r2SCAN+rVV10 predicts that SnGe3Se4 [Pm] has a hole mass (harmonic mean over directions) of 0.380 m_e.
PBEsol+D3(BJ) gives Li2AgPO4 [I-42m, no. 121] (remark: doubtful) a hole mass (harmonic mean over directions) of 1.508 m_e.
r2SCAN+SOC predicts that Sr2SeF2 [I4/mmm, no. 139] (remark: doubtful) has a hole mass (harmonic mean over directions) of 0.780 m_e.
DFT-PBEsol gives BaPb2S3 [P-3m1, no. 164] (remark: doubtful) a hole mass (harmonic mean over directions) of 0.285 m_e.
DFT-PBEsol gives BaLa2ZrO6 [R3, no. 146] a hole mass (harmonic mean over directions) of 1.578 m_e, a shear modulus (Hill average) of 38.01 GPa, a Young's modulus (Hill average) of 101.8 GPa, an elastic constant C11 of 206.7 GPa and an elastic constant C12 of 122.1 GPa.
r2SCAN+D3(BJ)-ATM gives In3BiTa4O16 [P1] (remark: doubtful) a hole mass (harmonic mean over directions) of 3.692 m_e.
vdW-DF3-opt1 gives AlNbO4 [F-43m] (remark: doubtful) a hole mass (harmonic mean over directions) of 2.233 m_e.
r2SCAN+D3(BJ) predicts that Au2BrI [P4_2cm, no. 101] has a hole mass (harmonic mean over directions) of 0.585 m_e.
EV93 predicts that KLaSrF6 [P3, no. 143] (remark: doubtful) has a hole mass (harmonic mean over directions) of 2.360 m_e.
vdW-DF-cx predicts that K4IBrCl2F4 [Amm2, no. 38] has a hole mass (harmonic mean over directions) of 2.000 m_e.
DFT-r2SCAN gives SnGeS4 [P-42c, no. 112] a hole mass (harmonic mean over directions) of 2.861 m_e.
DFT-r2SCAN gives Cd2Zn4Se4STe [P1] a hole mass (harmonic mean over directions) of 0.317 m_e.
AM05 gives LiCuGa2Se4 [I-42m, no. 121] a hole mass (harmonic mean over directions) of 0.363 m_e.
r2SCAN+rVV10 gives Ag3TiF7 [R3m, no. 160] (remark: doubtful) a hole mass (harmonic mean over directions) of 3.571 m_e.
DFT-PBEsol gives Lu5TlWO12 [P1, no. 1] (remark: doubtful) a hole mass (harmonic mean over directions) of 1.523 m_e.
PBEsol+D3 predicts that BaMgTe2 [Pnma, no. 62] has a hole mass (harmonic mean over directions) of 0.487 m_e.
r2SCAN+rVV10 predicts that SnGe3SeS2Te [Pm, no. 6] has a hole mass (harmonic mean over directions) of 0.641 m_e, a highest zone-centre vibration of the computed cell of 300.7 cm⁻¹ and an energy of mixing from SnGe3Se3Te and SnGe3S3Te in the Pm structure of 4.089 meV/atom.
vdW-DF-C09 gives Al2B3P4As [R3m] a hole mass (harmonic mean over directions) of 0.395 m_e.
mBEEF predicts that Al2CS [P-4m2, no. 115] has a hole mass (harmonic mean over directions) of 0.505 m_e.
DFT-r2SCAN gives SrBi2Sc2O7 [R32, no. 155] (remark: doubtful: two programs disagree under PBEsol) a hole mass (harmonic mean over directions) of 5.541 m_e.
r2SCAN+D4 gives TlGa3O4Cl4 [Fmm2, no. 42] a hole mass (harmonic mean over directions) of 1.895 m_e and a highest zone-centre vibration of the computed cell of 722.5 cm⁻¹.
DFT (LDA) predicts that RbAgAu2Se2 [C2/m] has a hole mass (harmonic mean over directions) of 0.342 m_e.
DFT-PBEsol predicts that CdZn3SeTe3 [Amm2, no. 38] (remark: doubtful: the gap is so narrow that the bands may be inverted) has a hole mass (harmonic mean over directions) of 0.133 m_e.
BLYP gives BaAg2SiTe3Se [Cm, no. 8] (remark: doubtful: it relaxed to a cell whose proportions differ from the given one's by over 8%) a hole mass (harmonic mean over directions) of 0.671 m_e.
SCAN+rVV10 predicts that SrHOBr [P63mc] has a hole mass (harmonic mean over directions) of 1.336 m_e.
DFT-r2SCAN gives LiHg2BSe4 [I-4] (remark: doubtful) a hole mass (harmonic mean over directions) of 0.346 m_e.
r2SCAN+D3(BJ)-ATM gives Mg2CdZnSeS3 [Pm, no. 6] a hole mass (harmonic mean over directions) of 0.538 m_e.
rVV10 predicts that BeZnI4 [I222, no. 23] has a hole mass (harmonic mean over directions) of 0.609 m_e, a shear modulus (Hill average) of 5.47 GPa, a Young's modulus (Hill average) of 14.25 GPa and a Poisson's ratio (Hill average) of 0.302.
MVS gives GaAl2P2Sb [Imm2] a hole mass (harmonic mean over directions) of 0.300 m_e.
DFT-PBEsol gives Al3InP2AsSb [P1] a hole mass (harmonic mean over directions) of 0.229 m_e, a shear modulus (Hill average) of 35.77 GPa, a Young's modulus (Hill average) of 91.53 GPa, a highest zone-centre vibration of the computed cell of 422.9 cm⁻¹, an energy of mixing from In4P2AsSb and Al4P2AsSb in the I-4 structure of 2.071 meV/atom and a Poisson's ratio (Hill average) of 0.279.
DFT-PBEsol predicts that Sc2SbAsSe6 [Pm, no. 6] has a hole mass (harmonic mean over directions) of 0.429 m_e, a shear modulus (Hill average) of 18.67 GPa, a Young's modulus (Hill average) of 47.61 GPa, a highest zone-centre vibration of the computed cell of 276.2 cm⁻¹, an energy of mixing from ScAsSe3 and ScSbSe3 in the P21/m structure of 3.483 meV/atom and a Poisson's ratio (Hill average) of 0.275.
DFT-PBEsol gives RbMg4P3 [P4/mmm, no. 123] a hole mass (harmonic mean over directions) of 0.846 m_e, a shear modulus (Hill average) of 16.43 GPa, a Young's modulus (Hill average) of 41.80 GPa, an elastic constant C11 of 91.65 GPa and an elastic constant C12 of 14.82 GPa.